{"compound": "MgGa₂VO₆", "space_group": "P1", "method": "r2SCAN+U", "calculated least direct gap [eV]": 1.39}
{"compound": "HfNbGaC", "space_group": "P-3m1", "method": "r²SCAN", "mean Bader basin volume (Hf) [Å³]": 13.4, "mean Bader basin volume (Nb) [Å³]": 14.0, "mean Bader basin volume (Ga) [Å³]": 21.4, "mean Bader basin volume (C) [Å³]": 12.4}
{"compound": "Ti7Zn", "space_group": "I4/mmm", "method": "r²SCAN", "resistivity times mean free path along worst axis [×10⁻¹⁶ Ω m²]": 30.8}
{"compound": "Fr3MnCl5", "space_group": "I4/mcm", "method": "r2SCAN+U+rVV10", "volume [Å³ per atom]": 35.6}
{"compound": "CrTiO₄(SO₄)", "space_group": "P1", "method": "r²SCAN", "nearest neighbours (S–O) [Å]": 1.42, "nearest neighbours (Cr–O) [Å]": 1.55, "nearest neighbours (Ti–O) [Å]": 1.87}
{"compound": "La₃AlSe₆", "space_group": "Cmc2₁", "method": "r2SCAN+rVV10 shifted to the HSE06 gap", "refractive index at long wavelengths": 2.51, "electronic permittivity": 6.28, "refractive index at 589 nm": 2.69, "birefringence at long wavelengths": 0.049, "birefringence at 589 nm": 0.071, "onset of direct absorption at 1 per μm [eV]": 2.84}
{"compound": "Fe₂RuSi", "space_group": "Pmmm", "method": "HSE", "calculated band gap [eV]": 0.00}
{"compound": "SrAuScS₃", "space_group": "P2₁/m", "method": "r²SCAN", "mean Bader charge (Sr) [e]": 1.54, "mean Bader charge (Au) [e]": -0.01, "mean Bader charge (Sc) [e]": 1.88, "mean Bader charge (S) [e]": -1.14}
{"compound": "YVO₄ (yttrium orthovanadate)", "space_group": "Cmcm", "method": "r²SCAN", "electron mass (along a) [m_e]": 0.98, "electron mass (along b) [m_e]": 1.7, "electron mass (along c) [m_e]": 2.3}
{"compound": "Ho₂RuB₆", "space_group": "Pbam", "method": "r²SCAN", "permittivity at 633 nm (ε1)": 14, "permittivity at 633 nm (ε2)": 18}
{"compound": "Ba₃Cu₂Si₄", "space_group": "C2/m", "method": "r²SCAN", "wavelength (dip in reflectance) [nm]": 510, "reflectance (dip in reflectance) [%]": 32}
{"compound": "Ba₃Y₂UO₉", "space_group": "P-3m1", "method": "r²SCAN", "calculated least direct gap with spin-orbit coupling [eV]": 1.97}